First-principles data

HSE gives the neutral Y vacancy (14-fold site) in AuRh₃Y₄ (P4/mmm) (32-atom cell) a mean density of states in a window of roughly ±0.4 eV centred on EF of 0.451 states/eV per atom.
HISS predicts that a (100)-oriented surface of Ni₂P₂Yb (I4/mmm) (11.5 Å film) (remark: doubtful) has a mean density of states in a window of roughly ±0.2 eV centred on EF of 0.280 states/eV per atom.
HSE predicts that the neutral In vacancy in Al₃AsInP₃ (Cm) (48-atom cell) (remark: doubtful: the moment doesn't fit the electron count, so bands are partly filled on this k-mesh) has a calculated widest DOS gap near the Fermi level EF of 1.012 eV, a calculated energy separation between the highest filled and lowest empty states of 0.000 eV, a cell spin magnetic moment of 2 μB and a maximum local spin moment of 0.457 μB.
PET-OMat-S (machine-learned potential) predicts that IrNi₄Zn₅ (P4/mmm) has a ΔEf of -0.23 eV/atom.
r²SCAN gives a neutral Ta vacancy (next to 4 Ru and 10 Ta) in Ta2Ru (Cmcm) (36-atom cell, Ru-rich) an E_f of 2.11 eV.
r2SCAN+SOC predicts that a (101)-oriented surface of hafnium diantimonide (I4/mcm) (11.3 Å film) has an electron work function of 4.39 eV.
GGA-PBEsol predicts that a (010)-oriented surface of Sn₂SrZn (P2₁/m) (11.3 Å film) (remark: doubtful: the reference from which the result counts may be unsound) has a surface energy γ of 0.62 J/m^2.
PBEsol+DMFT predicts that MgTi2Ir2Co2Al (P-4m2) has a maximum long-time d-shell magnetic moment in the paramagnetic phase of 0.455 μB and a max. d-shell μ_inst of 1.570 μB.
r2SCAN+SOC predicts that a (112̄0)-oriented surface of Mo₃Nb₄V₂ (P3̄m1) (9.0 Å film) has a surface energy γ of 2.56 J/m^2.
PET-MAD-S 1.6 (machine-learned potential) gives the neutral As vacancy (4-fold site) in As₃CuIr₄La₂ (P4̄m2) (40-atom cell, from the pure elements) an E_f of 2.86 eV.
GGA-PBEsol gives BiCa₅Si₂ (Fmmm) a mean density of states in a window of roughly ±0.4 eV centred on EF of 0.358 states/eV per atom.
r2SCAN+D4 predicts that a (110)-oriented surface of B₄CO₄ (I4̄) (12.1 Å film) has an ionization energy of 7.22 eV.
LDA predicts that neutral O at an interstitial site in In₂NTi₂ (R3̄m) (35-atom cell) has a mean density of states in a window of roughly ±0.4 eV centred on EF of 0.520 states/eV per atom.
vdW-DF2 predicts that La-site Hf in BaLa₂S₅Zn (I4/mcm) (1 in 8) (remark: doubtful: it includes the strain energy of another functional's geometry) has an energy of substitution of 3.75 eV.
LDA predicts that Ge₂P₃SbZn₂ (C2) has a compression modulus of 78 GPa.
SOGGA gives Nb-site Mn in Cu₄NbPd (F4̄3m) (1 in 4) (remark: doubtful: it includes the strain energy of another functional's geometry) an energy of substitution of 0.72 eV.
vdW-DF-cx predicts that Al₂Au₄CuMg (R3̄m) (remark: doubtful: it includes the strain energy of another functional's geometry) has a ΔEf of -0.39 eV/atom.
r²SCAN predicts that Mg2HfO4 (C2/m) has an atomic volume of 12.8 Å³/atom.
HSE gives a (101̄0)-oriented surface of BiCaCu (P6₃mc) (4.0 Å film) an electron affinity χ of 3.10 eV.
B1WC predicts that the neutral Sr vacancy in BiSbSrZn (C2/m) (32-atom cell) has a calculated energy separation between the highest filled and lowest empty states of 0.000 eV.
vdW-DF-cx gives the (100) surface of Sr2Pt2Sn (C2/c) (9.8 Å film) (remark: doubtful) a mean density of states in a window of roughly ±0.2 eV centred on EF of 0.385 states/eV per atom.
r²SCAN predicts that the neutral Ir vacancy in Ca₄Ir (Pm3̄m) (40-atom cell) has a mean density of states in a window of roughly ±0.4 eV centred on EF of 0.656 states/eV per atom.
HSE gives Ta-site Hf in BiK₃O₉Ta₂ (P3̄m1) (1 in 4) a calculated widest DOS gap near the Fermi level EF of 2.817 eV, a calculated energy separation between the highest filled and lowest empty states of 0.000 eV and a maximum local spin moment of 0.157 μB.
GGA-PBEsol gives Au₂Ba₂GeMg₂Si₃ (C2) (remark: doubtful: it relaxed to a cell whose proportions differ from the given one's by over 8%) a ΔEf of -0.51 eV/atom.